First-principles data

LaZnPO [No. 59], under +0.5% of biaxial strain in the (100) plane (on the ordered crystal's own axes); DFT-PBE; length of lattice vector a 4.036 angstrom; lattice parameter b 4.066 angstrom; lattice parameter c 8.996 angstrom
GaAlO3 [Cm]; DFT-PBE; length of lattice vector a 12.19 angstrom; lattice parameter b 3.011 angstrom; lattice parameter c 5.793 angstrom; density ρ 4.658 g/cm^3; average nearest-neighbor distance 1.843 angstrom; β angle of the conventional unit cell 103.9 deg
Zn$_{5}$S$_{4}$Se [No. 160]; DFT-PBEsol; length of lattice vector a 3.826 angstrom; lattice parameter c 47.00 angstrom
Hf$_{2}$Zr$_{3}$Al [No. 155], Sc$_{Hf}$ defect, 1 in 8; DFT-PBEsol; length of lattice vector a 5.433 angstrom; lattice parameter c 14.85 angstrom; mean dopant-site bond length (CN = 12) 3.143 angstrom; relative change in volume per atom 0.238 %
HfNi$_{4}$As$_{2}$ [No. 136]; DFT-r2SCAN; length of lattice vector a 6.992 angstrom; lattice parameter c 3.724 angstrom; density ρ 10.27 g/cm^3; average nearest-neighbor distance 2.391 angstrom; mean bond length at the As site for 6-fold coordination 2.333 angstrom
Mo$_{2}$SeTe$_{3}$ [No. 156], Fe$_{Mo}$ defect (next to 6 Te), under -2.25% of biaxial strain in the (0001) plane, 1 in 8; rev-vdW-DF2; length of lattice vector a 3.362 angstrom; lattice parameter c 14.02 angstrom; mean dopant-site bond length (CN = 6) 2.640 angstrom; relative change in volume per atom -0.177 %
PdTa$_{2}$S$_{3}$Se$_{3}$ [No. 8]; PBE+D3(BJ); length of lattice vector a 12.01 angstrom; lattice parameter b 3.289 angstrom; lattice parameter c 9.969 angstrom; density ρ 7.411 g/cm^3; average nearest-neighbor distance 2.444 angstrom; β angle of the conventional unit cell 114.3 deg
GeSi3O8 [P-4], N substituting for O (next to 2 Si), 1 in 16; DFT-PBEsol; length of lattice vector a 4.974 angstrom; lattice parameter c 7.471 angstrom; mean dopant-site bond length (CN = 2) 1.709 angstrom; relative change in volume per atom 1.377 %
Zr$_{3}$Ni$_{3}$Sb$_{4}$ [No. 220], Cu$_{Ni}$ defect, 1 in 12; DFT-r2SCAN; length of lattice vector a 9.105 angstrom; mean dopant-site bond length (CN = 8) 2.704 angstrom; relative change in volume per atom 0.408 %
Sn$_{2}$Si$_{4}$C$_{3}$Ge$_{3}$ [No. 156]; DFT-PBEsol; length of lattice vector a 3.638 angstrom; lattice parameter c 18.27 angstrom
SnGe$_{4}$ [No. 119], Sb$_{Ge}$ defect (site 2 of 5), 6.25% Sb; DFT-PBE; length of lattice vector a 4.261 angstrom; lattice parameter c 30.05 angstrom; mean dopant-site bond length (CN = 4) 2.784 angstrom; relative change in volume per atom 3.511 %
cubic perovskite cesium strontium chloride; DFT-r2SCAN; length of lattice vector a 5.669 angstrom; density ρ 2.979 g/cm^3; average nearest-neighbor distance 3.070 angstrom; mean bond length at the Sr site for 6-fold coordination 2.835 angstrom